| formula | space group | case | method | HSE06 starting-point band gap for G0W0 [eV] |
|---|---|---|---|---|
| Li2MnO4Sn | No. 119 | - | DFT (HSE06) | 2.04 |
| Ag3Ni2F7 | Amm2 | start: HSE06 | DFT (HSE06) | 3.09 |